First-principles data

Formula	Symmetry	System	Method	Remark	Result	experiment
rammelsbergite (nickel diarsenide)	-	-	SCAN	-	density of states within about 0.2 eV of the Fermi energy 0.379 states/eV per atom	-
BaPbZr₂O₆	P4/mmm, tetragonal	-1% biaxial strain parallel to (001)	PET-OMAD-S (machine-learned potential)	-	volume per atom 14.2 Å³ per atom	-
Y₂InGaN₄	R3m, rhombohedral	-	PBE	doubtful: it includes the strain energy of another functional's geometry	formation energy from the elements -0.70 eV atom⁻¹	-
MoSTe	-	two-dimensional (2D) nanosheet, biaxially strained in plane by -1.5%	LDA	-	energy relative to the unstrained structure 6.803 meV atom⁻¹; mean in-plane 2D stress (positive = tensile) -2.353 N/m	-
ordered MgS₀.₂₅Se₀.₇₅	Cc, monoclinic	-	MACE-MPA-0 (machine-learned potential)	-	energy relative to the ordered Pm structure -0.159 meV atom⁻¹	-
Ru₂CoNiSi₈	C2/m, monoclinic	-1% biaxial strain parallel to (001)	MACE-MPA-0 (machine-learned potential)	-	energy relative to the unstrained structure 2.154 meV atom⁻¹; average in-plane stress (σ_xx + σ_yy)/2 (tensile > 0) -2.388 GPa	-
Mg₁₀TlIn	C2, monoclinic	-3.6% biaxial strain parallel to (001)	r²SCAN	-	a-axis length 10.44 Å; b-axis length 5.308 Å; lattice parameter c 9.854 Å; ρ_calc 3.564 g/cm³; mean NN distance 3.048 Å; smallest first-neighbour distance of indium 3.042 Å	-
trigonal antimony triiodide	-	+3% biaxial (0001) strain at constant perpendicular cell length	HSE06@PBE	-	theoretical E_g (direct) 2.584 eV	unstrained SbI3 (R-3): band gap 2.3 eV